Computed values

[HSE06 on r2SCAN geometries] Si (space group Fd-3m), C on Si's site at the Frank partial of vacancy type, Burgers vector 1/3⟨111⟩, line along ⟨110⟩, fault plane (111), core structure: 5/7 ring, with every atom fourfold, one defect per 15.4 Å of line (remark: the same calculation in r2SCAN missed its lab check): defect–dislocation binding energy at E_F = E_V + 0.17 eV, positive for attraction = 1.74 eV, defect–dislocation binding energy at E_F = E_V + 0.92 eV, positive for attraction = 1.74 eV